DFT results

Cu (No. 225), tantalum at a substitutional copper site at the extrinsic stacking fault on the (111) plane / RPBE on r2SCAN geometries (remark: not checked against measurements) / ΔE_seg (site adjacent to the fault plane, nearest position, negative = segregation favored): -0.028 eV
Hf (No. 194), silicon on a hafnium site at an I2-type (0001) stacking fault / PBEsol on r2SCAN geometries (remark: not checked against measurements) / ΔE_seg (site adjacent to the fault plane, nearest position, negative = segregation favored): -0.352 eV
Pt (Fm-3m), Os on Pt's site at the intrinsic stacking fault on (111) / PBEsol on r2SCAN geometries (remark: not checked against measurements) / ΔE_seg (site adjacent to the fault plane, nearest position, negative = segregation favored): -0.004 eV / minimum segregation energy among sites near the fault, negative if attractive: -0.028 eV
Mo(100) slab with a single Ga-for-Mo substitution at 3.0 Å depth / rev-vdW-DF2 (remark: this method missed its lab check on pure metals; reference state: run without spin, though it may be magnetic) / segregation energy relative to the equivalent site 4.6 Å below the surface (negative if this site is favored): -0.47 eV
SiC (No. 216), substitutional Ge on the Si sublattice at an anti-phase boundary on (110), after a lateral shift from the ideal structure, charge state 0 / HSE06 on r2SCAN geometries (remark: not checked against measurements; the reference site may not be converged) / ΔE_seg (site adjacent to the fault plane, nearest position, negative = segregation favored): -0.303 eV
Ru (No. 225), Ru-site As at the (111) ISF / r2SCAN (VASP) (remark: not checked against measurements; the reference site may not be converged) / ΔE_seg (site adjacent to the fault plane, nearest position, negative = segregation favored): 0.525 eV / minimum segregation energy among sites near the fault, negative if attractive: -0.031 eV
Sn in place of one Si atom 1.5 Å below the Si-terminated IrSi(011) surface, axes b < a < c / BEEF-vdW on rescaled rev-vdW-DF2 geometries (remark: the same calculation in rev-vdW-DF2 missed its lab check on pure metals; metastable, as the impurity lies lower away from the site; reference state: a whole plane shifted sideways, so it may depend on the slab's size) / segregation energy relative to the equivalent site 4.5 Å below the surface (negative if this site is favored): 0.11 eV
Si (No. 227), selenium at a substitutional silicon site at the extrinsic stacking fault on the (111) plane, in the q = 0 charge state / HSE06 on r2SCAN geometries (VASP) (remark: not checked against measurements) / ΔE_seg (site adjacent to the fault plane, nearest position, negative = segregation favored): -0.094 eV / minimum segregation energy among sites near the fault, negative if attractive: -0.118 eV
ZnO (P63mc), Na on Zn's site at the I1 stacking fault on (0001), charge -1 / HSE06 on r2SCAN geometries (remark: not checked against measurements) / dopant segregation energy at the site closest to the fault plane, taken from the side of the polar fault with the lower dopant energy, negative values meaning segregation is favored: 0.044 eV / minimum segregation energy over sites near the planar fault, for the side of the polar fault on which the defect has the lower energy, negative if bound to the fault: -0.006 eV
GaN (No. 186), substitutional Sb on the Ga site at the (11-20) prismatic stacking fault, 1/2[1-101] translation, in the 0 charge state / HSE06 on r2SCAN geometries (remark: not checked against measurements) / ΔE_seg (site adjacent to the fault plane, nearest position, negative = segregation favored): -1.555 eV
Cu_Si in ScSi(010) (Sc-terminated, site depth 0.4 Å), axes c < a < b / rev-vdW-DF2 (remark: this method missed its lab check on pure metals; reference state: run without spin, though it may be magnetic) / segregation energy relative to the equivalent site 5.4 Å below the surface (negative if this site is favored): -0.22 eV
Ag (No. 225), substitutional Rh solute on the Ag site at a coherent (111) twin boundary / RPBE on r2SCAN geometries (remark: not checked against measurements) / ΔE_seg (site adjacent to the fault plane, nearest position, negative = segregation favored): 0.021 eV / minimum segregation energy among sites near the fault, negative if attractive: 0.013 eV